Computed values

We ran r2SCAN meta-GGA on HoCuZn2O4 [P-3m1] and found that its formation energy from the elements is -2.1 eV per atom.
We ran DFT (PBEsol) on LaZr4Ru3Sn [P4/nmm] and found that its cell volume per atom is 21 Å3/atom.
We ran r2SCAN meta-GGA on LiSr2Mg2GaN4 [P21/m] and found that its cell volume per atom is 14 Å3/atom.
We ran r2SCAN+rVV10 on SrAu [Cmcm] and found that its volumetric mass density is 8.19 g cm⁻³, its E_compound − E_competing phases is -35 meV atom⁻¹, its crystal binding energy relative to isolated atoms is 3.66 eV per atom and its total density of states (TDOS) at EF is 0.61 per eV per atom.
When CsNb2AsSe2 [P-6m2] is calculated with r2SCAN+rVV10, the net magnetization is 0.0 μB/atom.
When ZrMo2O8 [P4/nnc] is calculated with HSE06 hybrid DFT, the calculated minimum direct energy gap is 4.44 eV and the calculated fundamental gap including spin–orbit effects is 4.34 eV.
When Cu2In2O5 [Pna21] is calculated with r2SCAN+U+rVV10, the net magnetization is 0.0 μB/atom.
We ran G0W0 with spin-orbit coupling on Mg11PtW12O48 [C2] and found that its calculated VBM–CBM gap is 2.0 eV.
We ran r2SCAN meta-GGA on a (21-34) slab of Gd3InO6 [R-3] and found that its surface energy per unit area is 1.2 J m-2.
We ran r2SCAN+rVV10 on Hf4Nb4TlGe8Sb4Te4 [Cmmm] and found that its formation energy from the elements is -0.6 eV per atom.
We ran r2SCAN meta-GGA on Ba3Nb2VO9 [P63mc] and found that its largest atomic magnetic moment is 1.76 Bohr magnetons, its μ_0M_s is 0.00 T and its energy by which FM order is favored over the best competing order is -58 meV per magnetic atom.
We ran r2SCAN meta-GGA on Ta3Co2Au3 [P2/m] (remark: the magnetic order is undecided) and found that its largest atomic magnetic moment is 1.74 Bohr magnetons, its μ_0M_s is 0.19 T, its absolute spin polarisation at the Fermi level is 11 % and its energy by which FM order is favored over the best competing order is -20 meV per magnetic atom.
When AgBi2TaO4(TeO3)2 [P-1] is calculated with HSE06 hybrid DFT, the calculated fundamental gap including spin–orbit effects is 3.24 eV and the E_compound − E_competing phases is 69 meV atom⁻¹.
When BaLaYSnOS [P4/mmm] is calculated with r2SCAN+rVV10, the formation energy from the elements is -2.2 eV per atom.
We ran r2SCAN+U on SrLa2O4 [R-3m] and found that its formation energy from the elements is -3.5 eV per atom.
We ran r2SCAN+rVV10 on Ba13Hg2Te13 [I4/mmm] and found that its cell volume per atom is 42 Å3/atom.
When a (210) slab of MgInAlS4 [P4122] is calculated with r2SCAN+rVV10, the surface energy per unit area is 0.8 J m-2.
We ran r2SCAN meta-GGA on YIrWO6 [Pna21] and found that its formation energy from the elements is -2.3 eV per atom.
When Ag3CrF6 [R-3c] is calculated with PBE0 (remark: the magnetic order is undecided), the net magnetization is 0.3 μB/atom.
We ran r2SCAN meta-GGA on Sc9Os6Te2 [P4mm] (remark: the magnetic order is undecided) and found that its largest atomic magnetic moment is 0.19 Bohr magnetons, its μ_0M_s is 0.00 T, its absolute spin polarisation at the Fermi level is 0.00 % and its energy by which FM order is favored over the best competing order is -2 meV per magnetic atom.
When Ba23Sr6BeO30 [P1] is calculated with PBE0, the cell volume per atom is 20 Å3/atom.
We ran r2SCAN meta-GGA on KSr4P2I3 [R-3m] and found that its formation energy from the elements is -1.7 eV per atom.
When ScNbSi [Pnma] is calculated with DFT (PBEsol), the modulus of elasticity in shear is 49 GPa and the tensile modulus is 129 GPa.
When Li13Zn4N7 [R3m] is calculated with r2SCAN meta-GGA, the E_form of the lowest-energy stoichiometric antisite pair is -0.36 eV.